DFT results

Task: estimate the r²SCAN+rVV10 result for La4Te2S3 [Cmce].
Answer: ε$_2$ at 3 eV excluding the intraband (Drude) term 5.0 and ε$_2$ at 5 eV excluding the intraband (Drude) term 8.9

Q: What does r²SCAN+rVV10 give for orthorhombic BaSeS [Cmcm, #63]?
A: The m$_h$* (DOS) is 1.6 m₀, the effective density of states for holes at T = 300 K is 5e+19 cm⁻³ and the splitting of the top two valence bands is 0.68 eV.